Computed values

Within r²SCAN, Ba2IrAuC (No. 123) is found to have an absorption of a small sphere in water (400 to 700 nm) of 25 μm²/μm³ and an absorption of a small sphere in water (700 to 1350 nm) of 7.3 μm²/μm³.
Within r2SCAN+rVV10, RbKSiOSeS (No. 2) is found to have a volume of 26 Å³/atom.
La2AlSi (No. 11) was studied in r²SCAN, where its largest spin moment within a sphere equals 0.17 μB.
SrNi3 (No. 166) was studied in r²SCAN, where its magnetic moment equals 0.2 μB/atom.
Within r²SCAN, Y3IrO (No. 63) is found to have a calculated band gap of 0.0 eV.
Cu4Au4Al3 (No. 139) was studied in r²SCAN, where its mean Bader charge (Cu) equals -0.05 e, its mean Bader charge (Au) equals -1.38 e and its mean Bader charge (Al) equals 1.91 e.
Within r2SCAN + SOC, Cr3Ir5 (No. 65) is found to have a magnetic anisotropy constant of 0.97 MJ/m³, a magnetic anisotropy energy of 0.22 meV per magnetic atom and a spin magnetisation of 0.08 T.
TlAg2RuCl6 (R-3) was studied in r2SCAN+rVV10, where its electron mass (in the ab plane) equals 5.5 m_e and its electron mass (along c) equals 15 m_e.
PdPtAgZn (No. 99) was studied in r²SCAN, where its unscreened plasma energy of free electrons equals 7.09 eV, its least unscreened plasma energy over polarisations equals 7.01 eV, its plasmonic quality −ε1/ε2 at 633 nm equals 0.40, its sunlight absorbed by an opaque piece equals 34 %, its daylight through a 10 nm film equals 29 % and its width of hyperbolic range equals 0.00 eV.
Within r²SCAN, ZrNiAs (No. 62) is found to have a resistivity times mean free path along worst axis of 27.8 ×10⁻¹⁶ Ω m².
SnGe7Te8 (R3m) was studied in r2SCAN+rVV10, where its gap slope with pressure equals -120 meV/GPa, its calculated gap slope with log volume equals 4.13 eV and its hydrostatic bulk modulus equals 34.4 GPa.
Within r²SCAN, ordered Ta0.5Nb0.5W (No. 216) is found to have a mean Bader charge (Ta) of 0.48 e, a mean Bader charge (Nb) of 0.56 e and a mean Bader charge (W) of -0.52 e.